Task: estimate the r²SCAN on HSE06 geometries result for C_i–O_i in 4H-SiC (4H polytype, charge +1, spin 1/2, about Cs symmetry, nucleus: Si with 3 C at 1.72 to 1.79 Å and 1 O at 1.74 Å, 1.72 Å from the atom with the most spin) (remark: the isotropic part lacks core polarization).
Answer: isotropic ²⁹Si hyperfine coupling a 34.8 MHz and axial ²⁹Si hyperfine coupling b (A∥ = a + 2b) 1.16 MHz

Q: What does GGA-PBEsol give for W substituting for Cu at the (101)[010] symmetric tilt grain boundary in θ-CuAl2 (one solute atom per 0.92 nm²) (remark: not checked against measurements; a lower structure of the clean boundary exists)?
A: The segregation energy from a substitutional site in bulk CuAl2 (negative if bound) (most stable site) is -0.10 eV.

Q: What does r²SCAN-D4//ωB97X-D3(BJ) give for O-atom loss on electron ionization of gaseous RhO3 (products: RhO2⁺ + O + 2 e⁻) (remark: not checked against measurements)?
A: The thermochemical threshold energy at 0 K is 13.60 eV.

Task: estimate the binary-encounter-Bethe (BEB) theory on Hartree-Fock orbitals with an ωB97M-V threshold result for gaseous MoOCl(NEtMe) (name: chloro(ethylmethylamido)oxomolybdenum) (remark: not checked against measurements; its ionization threshold is unsure; Hartree-Fock's electronic state may differ from DFT's; a ground state's spin is unsure).
Answer: total electron-impact ionization cross section at 50 eV 16.7 Å², total electron-impact ionization cross section at 70 eV 18.0 Å², total electron-impact ionization cross section at 100 eV 17.8 Å², total electron-impact ionization cross section at 200 eV 14.5 Å², total electron-impact ionization cross section at 500 eV 8.64 Å² and total electron-impact ionization cross section at 1000 eV 5.28 Å²

Q: What does r²SCAN+rVV10 give for VOCl3 on clean Cu(111) (coverage 1.14 × 10¹⁴ cm⁻², molecular state)?
A: The shortest bond from adsorbate V to surface Cu is 2.66 Å, the shortest bond from adsorbate Cl to surface Cu is 2.38 Å, the shortest bond from adsorbate O to surface Cu is 2.02 Å, the largest change in V-Cl bond length on adsorption is 0.349 Å and the largest change in V-O bond length on adsorption is 0.066 Å.

Q: What does ωB97M-V without VV10//ωB97X-D3(BJ) give for gaseous AsFCl (name: chlorofluoroarsenic)?
A: The dipole moment is 2.01 D.

Task: estimate the r²SCAN+rVV10 result for the band of the wag of SbH2 bonded to Si (mixed with the motion of the slab's own bonds; one mode per cell) at the reacting site after the step SbH3(g) → SbH2* + H* (at two bonded surface atoms (bare Si and bare Si)) on Si(110) covered with hydrogen except at the reacting site (computational cell 1.3 nm² in area) (remark: not checked against measurements; this method's intensities are noisy on Si and Ge, and weak ones by twofold or more; the product may have lower forms).
Answer: infrared intensity (per cell, field normal to the surface) 5.7 km/mol

Q: What does r²SCAN+rVV10 give for the reaction Si-H + CH3OH → Si-OCH3 + H2 of one molecule with one Si-H bond in Si44N62H26 model of a-SiN:H with 20% hydrogen content (single representative site, d(Si–H) = 1.48 Å, attacked Si coordination: 1 H + 3 N, leaving H coordination: 1 Si) (remark: not checked against measurements; the glass is a bond-switching model)?
A: The energy of the molecule beside the bond before it reacts (relative to the free gas and the empty glass) is 0.00 eV.

Task: estimate the r²SCAN ΔSCF on HSE06 geometries result for an N atom (bonded to 3 Si at 1.69 to 1.97 Å; 2.0 Å from the defect's centre; 0.6 Å into the amorphous Si3N4 from the interface) at a Si dangling bond (backed by three N) (charge -1; 2.5 Å into the amorphous Si3N4 from the interface) in a stack of SiO2 on the Si3N4 substrate in model 2 (remark: atoms' shifts narrowly missed their lab check; one small model of the interface).
Answer: core-level N 1s binding-energy shift (relative to the mean line inside the amorphous Si3N4 without the defect) -1.18 eV

Q: What does DD-r²SCAN give for F_O–H_i in m-HfO2 (4-coordinate O site, mean O–Hf bond length 2.20 Å, spin-only moments 1 μB (charge -1) and 0 μB (charge -2), charge -1 in a higher-lying local minimum) (remark: it has rearranged away from the named sites; one charge is never the lowest (negative U))?
A: The mass-weighted displacement ΔQ between the charge states (-1/-2) is 2.90 amu^½ Å and the largest displacement of an atom between the charge states (-1/-2) is 0.21 Å.

Q: What does r²SCAN+rVV10 give for Sc-doped zinc-blende AlN (37.5% of cations replaced) (no applied stress, one SQS realization with cell contents Al30Sc18N48)?
A: The effective coordination number of Al is 4.0, the mean bond length of Al is 1.913 Å, the effective coordination number of Sc is 4.0, the mean bond length of Sc is 2.075 Å, the effective coordination number of N is 3.8 and the mean bond length of N is 1.957 Å.

Task: estimate the r²SCAN+rVV10 result for a C atom (bonded to 3 H and C) of intact adsorbed acetic acid on Ir(111), with a quarter layer of O in fcc hollows (2×2) (coverage 0.98 per nm²) (remark: at best metastable, as a reacted form is lower).
Answer: bond length C-H 1.09 Å, bond length C-C 1.49 Å and height above the adsorbate-free surface's top heavy atom 3.2 Å

Q: What does B3LYP-D4/C-PCM give for the first intermediate in the aqueous cleavage of the Si-O bond of Si(OH)2-O in the ring Si(OH)2O(SiH2O)4 (a cluster model of SiO2) by HF2⁻ (3 further explicit waters, etchant at 1 mol/L, associative path; at this point: adduct)?
A: The Si-O distance (bond to the leaving group) is 1.746 Å, the Si-F distance (new bond) is 1.766 Å and the angle between the new bond and the bond to the leaving group is 179 degrees.

Q: What does PBEsol (partly with r²SCAN force constants) + T-matrix and Boltzmann transport give for Hf on Zn's site in wurtzite ZnO (space group P63mc) (charge +2, no free-carrier scattering, 1e20 defects/cm³) (remark: the same calculation in r2SCAN missed its lab check on dopants that give free carriers; the change in the bonds probably reaches beyond the atoms calculated)?
A: The mean phonon-defect scattering rate from the mass change alone (1.5 THz) is 7.5 ns⁻¹, the mean phonon-defect scattering rate from the mass change alone (2 THz) is 64 ns⁻¹, the mean phonon-defect scattering rate from the mass change alone (3 THz) is 27 ns⁻¹ and the mean phonon-defect scattering rate from the mass change alone (4 THz) is 22 ns⁻¹.

Q: What does a mean-field microkinetic model on r²SCAN+rVV10//rev-vdW-DF2 (worse than guessing on published processes) give for thermal ALD of IrSi on Si-terminated IrSi(011) (axes b < a < c) from Ir(CH2CHCH2)(CO)3, then SiCl4, then H2 (doses: 10 Pa for 2 s then 100 Pa for 10 s then 100 Pa for 10 s, with 5 s purges) (remark: this model missed its lab check; growth from the precursor alone may be false; the model has no sink for the precursor's carbon, so any that stays limits growth; unlimited, CVD-like growth from an endless supply of gas, off the film's composition, with solid C favoured)?
A: The net Ir growth per cycle (300 °C) is 2.5 atoms/nm², the net Si growth per cycle (300 °C) is 0.069 atoms/nm², the net Ir growth per cycle (400 °C) is 21 atoms/nm² and the net Si growth per cycle (400 °C) is 0.73 atoms/nm².

Task: estimate the LC-ωPBE-D3(BJ)/SMD//B3LYP-D4 result for the aqueous cleavage of the Si-O bond of SiF-O at a corner of the cage Si4O6, whose other corners bear H (a cluster model of SiO2) by HF with H3O⁺ (3 further explicit waters, etchant at 1 mol/L, its parts already together, associative path) (remark: this method missed its lab check).
Answer: Gibbs energy of the reactant complex relative to the separated reactants (25 °C) 37.4 kJ/mol, Gibbs energy of the first transition state relative to the separated reactants (Si-F forms and H transfer, 25 °C) 50.0 kJ/mol, Gibbs energy of the intermediate relative to the separated reactants (adduct, 25 °C) 29.0 kJ/mol and Gibbs energy of the product complex relative to the separated reactants (25 °C) -49.2 kJ/mol